Simulation summary

Formula  Space group  Method  Result
CrOF  #11  HSE06 hybrid DFT  calculated bandgap energy 3.48 eV
Zn$_{2}$SiO$_{5}$  #44  r2SCAN + SOC  valence-band spin-splitting energy 0.00 meV; spin splitting Δ$_{CB}$ 0.00 meV